compound & symmetry & method & volume [Å³/atom] \\
\hline
RbKPdAs & No. 40 & r2SCAN+rVV10 & 28.6 \\
Tl$_2$Ba(CO$_3$)$_2$ & No. 166 & r2SCAN & 17.2 \\